DD-PBE0 on HSE06 geometries run on sinoite (disilicon dinitride oxide), Mn_Si center, charge -2, spin 5/2, about C1 symmetry, nucleus: O with 1 Si at 1.56 Å and 1 Mn at 1.92 Å, 1.92 Å from the atom with the most spin finished: isotropic part of the ¹⁷O hyperfine tensor = -5.62 MHz, A_dip(¹⁷O) (A∥ = A_iso + 2A_dip) = -0.65 MHz, ¹⁷O quadrupolar coupling constant CQ = -2.22 MHz, N↑ − N↓ in the atom's Voronoi cell = 0.090 electrons
DFT-HSE06 run on monoclinic zirconia, Cl_O–La_Zr complex, charge -1, spin 1/2, on the O site with 3 Zr at a mean 2.09 Å, about C1 symmetry, nucleus: O with 4 Zr at 2.13 to 2.23 Å, 2.13 Å from the atom with the most spin finished: isotropic part of the ¹⁷O hyperfine tensor = 0.26 MHz, A_dip(¹⁷O) (A∥ = A_iso + 2A_dip) = -3.15 MHz, ¹⁷O quadrupolar coupling constant CQ = -1.06 MHz, quadrupolar asymmetry parameter ηQ = 0.77, N↑ − N↓ in the atom's Voronoi cell = 0.041 electrons, net p-electron spin within the atom's projector augmented-wave sphere = 0.004 electrons
r2SCAN on HSE06 geometries run on monoclinic gallium oxide, Fe_Ga–In_Ga complex, charge 0, spin 5/2, on the Ga site with 6 O at a mean 2.00 Å and the Ga site with 6 O at a mean 2.00 Å, about C1 symmetry, nucleus: O with 3 Ga at 1.86 to 2.09 Å and 1 Fe at 2.07 Å, 2.07 Å from the atom with the most spin (remark: in a test radical the isotropic part was over 25% off the all-electron value) finished: isotropic part of the ¹⁷O hyperfine tensor = -11.3 MHz, A_dip(¹⁷O) (A∥ = A_iso + 2A_dip) = -3.14 MHz
DD-PBE0 on HSE06 geometries run on hexagonal lanthanum oxide, Hf_La–V_La complex, charge +1, spin 1/2, about C1 symmetry, nucleus: O with 1 O at 1.33 Å and 5 La at 2.75 to 2.95 Å, 1.33 Å from the atom with the most spin (remark: a lower, rearranged state exists) finished: isotropic part of the ¹⁷O hyperfine tensor = -31.4 MHz, A_dip(¹⁷O) (A∥ = A_iso + 2A_dip) = -68.5 MHz, N↑ − N↓ in the atom's Voronoi cell = 0.388 electrons
DD-PBE0 on HSE06 geometries run on low quartz (silica), Te_O center, charge +1, spin 1/2, about C1 symmetry, nucleus: O with 2 Si at 1.60 to 1.62 Å, 3.07 Å from the atom with the most spin finished: isotropic part of the ¹⁷O hyperfine tensor = -6.25 MHz, A_dip(¹⁷O) (A∥ = A_iso + 2A_dip) = -2.95 MHz, ¹⁷O quadrupolar coupling constant CQ = -5.09 MHz, N↑ − N↓ in the atom's Voronoi cell = 0.021 electrons
PBEsol on HSE06 geometries run on MgO (Fm-3m), Al on Mg's site next to Ti on Mg's site, charge +1, spin 1, about C2v symmetry, nucleus: O with 1 Al at 1.96 Å and 5 Mg at 2.10 to 2.25 Å, 4.59 Å from the atom with the most spin, mean of 2 alike finished: isotropic part of the ¹⁷O hyperfine tensor = -2.87 MHz, A_dip(¹⁷O) (A∥ = A_iso + 2A_dip) = -0.13 MHz, ¹⁷O quadrupolar coupling constant CQ = -1.53 MHz, N↑ − N↓ in the atom's Voronoi cell = 0.002 electrons
DD-PBE0 on HSE06 geometries run on IGZO (P2/m, no. 10), Co_Ga center, Ga and Zn ordered in rows, charge -1, spin 3/2, about Cs symmetry, nucleus: O with 1 Ga at 1.85 Å, 2 Zn at 1.96 Å and 1 Co at 2.26 Å, 2.26 Å from the atom with the most spin finished: isotropic part of the ¹⁷O hyperfine tensor = -8.77 MHz, A_dip(¹⁷O) (A∥ = A_iso + 2A_dip) = -2.56 MHz, ¹⁷O quadrupolar coupling constant CQ = 3.54 MHz, N↑ − N↓ in the atom's Voronoi cell = 0.030 electrons
DD-PBE0 on HSE06 geometries run on HfZrO4 (Pc), Sr on Hf's site next to Ta on Hf's site, polar orthorhombic phase, Hf and Zr in alternate (001) planes, charge 0, spin 1/2, about C1 symmetry, nucleus: O with 1 O at 2.08 Å, 2 Zr at 2.20 to 2.33 Å and 2 Hf at 2.21 to 2.24 Å, 2.08 Å from the atom with the most spin (remark: this charge is never the stable one) finished: isotropic part of the ¹⁷O hyperfine tensor = -70.2 MHz, A_dip(¹⁷O) (A∥ = A_iso + 2A_dip) = -59.2 MHz, ¹⁷O quadrupolar coupling constant CQ = -5.46 MHz, N↑ − N↓ in the atom's Voronoi cell = 0.359 electrons